When Mg6PtAu2 [P-62m] is calculated with r2SCAN meta-GGA, the average volume per atom is 19.1 A^3/atom.